DFT results

amorphous SiBCN with 8 at.% H (Si₂₈B₂₄N₅₄C₈H₁₀ model), reaction B-C + HBr → B-Br + H-C of one molecule with one B-C bond, at one 1.61 Å bond picked for a low transition state and for a low product, with the attacked B bonded to 2 N and 1 C, and the leaving C to 4 B at angles of 109°, 111° and 118° to the bond by rev-vdW-DF2 on r2SCAN+rVV10 geometries (remark: the same calculation in r2SCAN+rVV10 missed its lab check on reaction energies; the glass is a bond-switching model; this glass's gap and easiest reactions may be those of defects) => ΔrE relative to the infinitely separated molecule and glass, negative if exoergic -1.22 eV
porous organosilicate glass (SiCOH) with a CH3:Si ratio of 2:3 (Si₂₇C₁₈O₄₅H₅₄ model), reaction Si-CH3 + HBr → Si-Br + CH4 of one molecule with one Si-CH3 bond, single site chosen for a low-energy transition state: bond length 1.84 Å, Si under attack with 3 O and 1 C neighbors, departing C with 3 H and 1 Si neighbors and angles to the bond of 111°, 111° and 111° by r2SCAN+rVV10 (remark: this method missed its lab check on reaction energies; the glass is a bond-switching model) => reaction energy ΔE (from the isolated molecule and bare glass, byproduct released as gas, negative if favorable) -1.04 eV
SiH₃CH₃(a) → CH₃(a) + SiH₃(a) on Si-terminated Mo₃Si(110) with 3.7 adsorbed PF₃ per nm², supercell area of 1.35 nm² by optB88-vdW//rev-vdW-DF2 (remark: not checked against measurements; the layer rearranges into a higher form than its reference, and a lower one may exist) => ΔrE for separately adsorbed species 0.40 eV
amorphous SnO2, reaction Sn-O + HBr → Sn-Br + H-O of one molecule with one Sn-O bond, at one 2.23 Å bond picked for a low transition state, with the attacked Sn bonded to 6 O, and the leaving O to 3 Sn at angles of 99° and 147° to the bond by rev-vdW-DF2 on r2SCAN+rVV10 geometries (remark: the same calculation in r2SCAN+rVV10 missed its lab check on reaction energies; a learned potential made the glass; other bonds change too; the search is unsure in glasses with a metal; the molecule splits at another bond first; the energy may include a settling of the glass) => ΔrE relative to the infinitely separated molecule and glass, negative if exoergic 0.81 eV
the reaction Al(CH3)(Cp)* → Al(CH3)* + (Cp)* on Al-terminated Ni2Al3(10-11) by RPBE//rev-vdW-DF2 (remark: this method puts whole depositions too far uphill) => ΔrE for separately adsorbed species -1.14 eV
otherwise clean germanium (001)-(2×1) surface, reaction GaCH3* → Ga* + CH3* (decomposition of an adsorbed fragment; the group's CH3 moves to a surface Ge atom that is three or more bonds from its site) bridging neighbouring atoms of two dimers in one row (Ge and Ge), 2.56 nm² supercell by RPBE//r2SCAN+rVV10 (remark: not checked against measurements) => reaction energy, E(products) − E(reactants) -0.32 eV, ΔEr to the product at the lowest-energy site found -0.71 eV
reaction Ru(acac)2(CO)2* + O* → Ru(CH3C(O)CHC(CH2)O)(acac)(CO)2* + OH* on Ru(10-15), acac: acetylacetonate by rev-vdW-DF2 (remark: this method puts whole depositions too far uphill) => ΔrE for separately adsorbed species -1.55 eV
GaAs(110) (clean surface), etch step (*As)2(*AsF)GaF → the surface without it + GaF(g) (GaF leaving; once the site has reacted with 1 F2), cell area 1.35 nm² by rev-vdW-DF2//r2SCAN+rVV10 (remark: not checked against measurements) => reaction energy ΔE with the products at infinite separation 1.87 eV, desorption energy E_des of the volatile product 0.77 eV
hydroxylated bixbyite Y2O3(111), with 3.1 bridging OH per nm², etch step HCl(g) → Cl (on 1 Y) + H (on 1 O) (HCl splitting its H-Cl bond, starting over Y and O), 1.94 nm² cell by ωB97M-V//r2SCAN+rVV10 (remark: not checked against measurements) => reaction energy ΔEr from the isolated reactants to the product -2.29 eV
CH₂C(CH₂)NCH* → CH₂C(CH₂)N* + CH* step on the Ni/Si-terminated NiSi(010) slab (bulk axes ordered b < a < c) by r2SCAN+rVV10//rev-vdW-DF2 (remark: not checked against measurements) => ΔrE for separately adsorbed species -0.67 eV
reaction N2* → 2 N* on Al-terminated D023-ZrAl3(110) by r2SCAN+rVV10//rev-vdW-DF2 (remark: not checked against measurements) => ΔrE for separately adsorbed species -2.36 eV
SiF₃* ⟶ SiF₂* + F* on the Si-terminated ZrSi₂(021) surface (c < a < b) by optB88-vdW//rev-vdW-DF2 (remark: not checked against measurements) => ΔrE for separately adsorbed species 0.12 eV
GaSb (110) surface, otherwise clean, reaction Cl* + H* → HCl(g) (recombinative desorption) at two bonded surface atoms (Ga-Cl and Sb-H), 1.58 nm² supercell by r2SCAN+rVV10 (remark: not checked against measurements) => reaction energy with products at infinite separation 1.14 eV, ΔEr to the adsorbed product state, prior to desorption 0.85 eV, desorption energy of the gas-phase product 0.29 eV
a-SiC:H (42 at.% H, Si₄₀C₄₄H₆₀), reaction Si-C + H2S → Si-SH + H-C of one molecule with one Si-C bond, at one 1.89 Å Si–C bond chosen for a low-energy product, with the attacked Si bonded to 4 C and the leaving C bonded to 1 H and 3 Si at 84°, 113° and 116° to the bond by PBE0-D3(BJ) on r2SCAN+rVV10 geometries (remark: the same calculation in r2SCAN+rVV10 missed its lab check on reaction energies; the glass is a bond-switching model) => ΔrE relative to the infinitely separated molecule and glass, negative if exoergic -1.21 eV
the reaction SiI4* → SiI3* + I* on Si-terminated Mo5Si3(110) by rev-vdW-DF2 (remark: not checked against measurements) => ΔrE for separately adsorbed species -0.57 eV
reaction Ni(CH3N(CH3)CH2C(CH3)O)(dmap)* → Ni(dmap)* + CH3N(CH3)CH2C(CH3)O* on Al-terminated NiAl(100), dmap: 1-dimethylamino-2-propoxide by optB88-vdW//rev-vdW-DF2 (remark: this method puts whole depositions too far uphill; close to its periodic image, so may depend on the cell's size) => ΔrE for separately adsorbed species -1.10 eV
otherwise clean AlAs(110), reaction Al(CH3)2* → AlCH3* + CH3* (decomposition of an adsorbed fragment; the group's CH3 moves to a surface Al atom that is bonded to its site, and its Al atom bonds to a surface As atom that is two bonds from its site) at two bonded surface atoms (Al-CH3 and As-Al(CH3)2), 1.36 nm² cell by rev-vdW-DF2//r2SCAN+rVV10 (remark: not checked against measurements; the surface rearranged as it relaxed) => reaction energy, E(products) − E(reactants) 0.03 eV, ΔEr to the product at the lowest-energy site found -0.07 eV
surface reaction NH₃(ads) + Cl(ads) → NH₂(ads) + HCl(ads) on Ir(111) bearing 7.8 preadsorbed Cl per nm², supercell area of 1.03 nm² by rev-vdW-DF2 (remark: not checked against measurements; the layer rearranges into a higher form than its reference, and a lower one may exist; the search may have missed a lower arrangement of the layer) => ΔrE for separately adsorbed species 1.44 eV
CoCl₂* → CoCl* + Cl* on Co/Si-terminated CoSi(100) with 8.5 Cl per nm² already adsorbed, supercell area of 1.17 nm² by optB88-vdW//rev-vdW-DF2 (remark: this method puts whole depositions too far uphill; the surface itself rearranges; the layer rearranges into a higher form than its reference, and a lower one may exist; an adsorbed state may be short-lived; the products may have a lower form, or attract) => ΔrE for separately adsorbed species 0.48 eV
decomposition of surface-bound CH₂CCH₂ to surface-bound CH₂CCH and hydrogen adatom on Pt(111) by RPBE//rev-vdW-DF2 (remark: not checked against measurements) => ΔrE for separately adsorbed species 0.11 eV
HCOOH* dissociation to HCOO* and H* on Rh(111) with 1.9 preadsorbed methylcyclopentadienyl groups per nm², supercell area of 1.57 nm² by optB88-vdW//rev-vdW-DF2 (remark: not checked against measurements) => ΔrE for separately adsorbed species -0.80 eV
amorphous La2Si2O7, reaction Si-O + CH3OH → Si-OCH3 + H-O of one molecule with one Si-O bond, mean over 3 typical bonds by r2SCAN on r2SCAN+rVV10 geometries (remark: the same calculation in r2SCAN+rVV10 missed its lab check on reaction energies; a learned potential made the glass; the search is unsure in glasses with a metal) => ΔrE relative to the infinitely separated molecule and glass, negative if exoergic 1.69 eV
(100) surface of Si₀.₅Ge₀.₅ in the 2×1 reconstruction with one H at each end of every dimer, etch step (*GeH)(*Si)2SiH + H(g) → (*Si)2SiH2 + *GeH• (H• breaking the Si-Ge dimer bond, from the Si side), at a site with one Si that starts bonded to H at 1.49, Si at 2.35, Si at 2.36 and Ge at 2.46 Å, whose 2.46 Å bond breaks, 1.22 nm² cell by HSE06-D3(BJ)//r2SCAN+rVV10 with a ωB97M-V cluster correction (remark: not checked against measurements; one random arrangement of the alloy) => energy of the product state with respect to the non-interacting reactants -1.54 eV
reaction Ti(CH3)2Cp2* + H* → Ti(CH3)Cp2* + CH4* on Si-terminated TiSi(210) (axes b < c < a) by rev-vdW-DF2 (remark: this method puts whole depositions too far uphill) => ΔrE for separately adsorbed species -0.95 eV